When the complex formed by a niobium substitutional on hafnium and a tin substitutional on hafnium in baddeleyite-type hafnium(IV) oxide (q = +1) is calculated with r²SCAN (remark: such values missed their lab check), the O 1s binding energy shift relative to defect-free bulk in the initial-state approximation (single atom 1.1 Å from the defect centre) is 0.69 eV, the O 1s binding energy shift relative to defect-free bulk in the initial-state approximation (single atom 1.5 Å from the defect centre) is 0.33 eV, the O 1s binding energy shift relative to defect-free bulk in the initial-state approximation (single atom 2.5 Å from the defect centre) is 0.89 eV, the O 1s binding energy shift relative to defect-free bulk in the initial-state approximation (single atom 2.6 Å from the defect centre) is 0.47 eV, the initial-state O 1s core-level binding-energy shift relative to the perfect crystal (single atom 2.8 Å from the defect center, lower value of the 2 inequivalent sites at that distance) is 0.18 eV and the initial-state O 1s core-level shift (CLS, binding-energy scale) from pristine bulk for one atom in the shell 2.8 Å from the defect center, higher in value of the shell's 2 site classes is 0.30 eV. When Hf on Y's site next to interstitial O in cubic Y2O3 in Ia-3 (charge +1, on the Y site with 6 O at 2.25 to 2.33 Å) is calculated with r²SCAN (remark: such values missed their lab check), the O 1s binding energy shift relative to defect-free bulk in the initial-state approximation (single atom 1.1 Å from the defect centre) is 3.03 eV, the O 1s binding energy shift relative to defect-free bulk in the initial-state approximation (single atom 1.5 Å from the defect centre) is 2.91 eV, the O 1s binding energy shift relative to defect-free bulk in the initial-state approximation (single atom 2.2 Å from the defect centre) is 0.46 eV, the initial-state O 1s core-level binding-energy shift relative to the perfect crystal (single atom 2.3 Å from the defect center, lower value of the 2 inequivalent sites at that distance) is 0.43 eV, the initial-state O 1s core-level shift (CLS, binding-energy scale) from pristine bulk for one atom in the shell 2.3 Å from the defect center, higher in value of the shell's 2 site classes is 0.57 eV and the O 1s binding energy shift relative to defect-free bulk in the initial-state approximation (single atom 2.9 Å from the defect centre) is 0.49 eV. We ran r²SCAN on Ca on Ga's site next to Li on Ga's site in β-Ga2O3 in C2/m (charge -1, on the Ga site with 4 O at 1.84 to 1.87 Å and the Ga site with 6 O at 1.94 to 2.07 Å) (remark: such values missed their lab check) and found that its initial-state O 1s core-level binding-energy shift relative to the perfect crystal (single atom 3.4 Å from the defect center, lower value of the 2 inequivalent sites at that distance) is -0.77 eV, its initial-state O 1s core-level shift (CLS, binding-energy scale) from pristine bulk for one atom in the shell 3.4 Å from the defect center, higher in value of the shell's 2 site classes is -0.58 eV, its O 1s binding energy shift relative to defect-free bulk in the initial-state approximation (single atom 4.0 Å from the defect centre) is -0.78 eV, its initial-state O 1s core-level binding-energy shift relative to the perfect crystal (single atom 4.1 Å from the defect center, lower value of the 2 inequivalent sites at that distance) is -0.25 eV, its initial-state O 1s core-level shift (CLS, binding-energy scale) from pristine bulk for one atom in the shell 4.1 Å from the defect center, higher in value of the shell's 2 site classes is -0.10 eV and its O 1s binding energy shift relative to defect-free bulk in the initial-state approximation (single atom 4.6 Å from the defect centre) is -0.13 eV. We ran r²SCAN on Al on Zr's site next to Ge on Zr's site in monoclinic ZrO2 in P21/c (charge -3) (remark: such values missed their lab check) and found that its O 1s binding energy shift relative to defect-free bulk in the initial-state approximation (single atom 4.5 Å from the defect centre) is -0.91 eV.